* CdInAlO4 (space group Cm, #8), neutral In vacancy (V_In), -1.6% biaxial strain in the (11-20) plane of the ordered structure, 28-atom supercell, referenced to the pure elements: DFT-PBEsol defect formation energy 8.5 eV
* In2GaP3 (space group P3m1, #156), neutral Ga vacancy (V_Ga), 24-atom cell, μi = μi(pure element): r²SCAN+D3(BJ) (remark: doubtful: it includes the strain energy of another functional's geometry) defect formation energy 4.6 eV
* Na2MnCoAs2 (space group P-4m2, #115), neutral Co vacancy (V_Co), 24-atom cell, μi = μi(pure element): DFT-PBEsol (remark: doubtful) defect formation energy 0.9 eV
* CuSb2AlTe5 (space group P3m1, #156), neutral Te vacancy (V_Te) (site 1 of 5), 36-atom cell, μi = μi(pure element): DFT (LDA) (remark: doubtful: it includes the strain energy of another functional's geometry) defect formation energy 2.5 eV
* GeSi3C3Sn (space group P3m1, #156), neutral C vacancy (V_C) (next to 3 Si and 1 Sn), 32-atom cell, μi = μi(pure element): DFT (r2SCAN) (remark: doubtful: it includes the strain energy of another functional's geometry) defect formation energy 1.7 eV
* TiNb3Al2C2 (space group P3m1, #156), neutral Nb vacancy (V_Nb) (site 2 of 3), 32-atom cell, μi = μi(pure element): DFT-PBE (remark: doubtful) defect formation energy 4.5 eV
* SnSi5Ge6 (space group Pmm2, #25), neutral Si vacancy (V_Si) (site 1 of 3), 24-atom cell, μi = μi(pure element): PET-OMAD-S (machine-learned potential) defect formation energy 2.1 eV
* ordered LiTa0.5Nb0.5O3 (space group R3, #146), neutral Ta vacancy (V_Ta), 40-atom cell, μi = μi(pure element): PET-OMat-S (machine-learned potential) defect formation energy 17.3 eV
* NaPt3B (space group P6/mmm, #191), neutral H interstitial (H_i), 30-atom cell, μi = μi(pure element): DFT (r2SCAN) defect formation energy 0.2 eV
* ordered In0.5Al0.5Sb (space group I-42d, #122), neutral antisite In on the Sb sublattice (In_Sb), 32-atom cell, μi = μi(pure element): PBE+D3(BJ) (remark: doubtful) defect formation energy 1.5 eV
* barium disulfide (space group C2/c, #15), neutral Ba vacancy (V_Ba), 24-atom supercell, Ba-rich conditions: DFT-PBEsol (remark: doubtful: it includes the strain energy of another functional's geometry) defect formation energy 7.1 eV
* 15R-zinc sulfide, neutral Zn vacancy (V_Zn) (site 5 of 5), 40-atom supercell, S-rich conditions: DFT (r2SCAN) (remark: doubtful: it includes the strain energy of another functional's geometry) defect formation energy 2.5 eV
* monoclinic sodium hydroxide, neutral H vacancy (V_H), 24-atom cell, μi = μi(pure element): DFT (r2SCAN) (remark: doubtful: it includes the strain energy of another functional's geometry) defect formation energy 2.7 eV
* BaEuSi4 (space group P-3m1, #164), neutral Ba vacancy (V_Ba), 24-atom cell, μi = μi(pure element): DFT-PBE defect formation energy 2.5 eV
* Mg3Zn4O7 (space group R3m, #160), neutral Mg vacancy (V_Mg) (site 2 of 3), 42-atom cell, μi = μi(pure element): DFT-PBE defect formation energy 8.2 eV
* ordered In0.75Ga0.25Se (space group P3m1, #156), neutral H interstitial (H_i), 32-atom cell, μi = μi(pure element): SevenNet-0 (machine-learned potential) (remark: doubtful: it includes the strain energy of another functional's geometry) defect formation energy 0.7 eV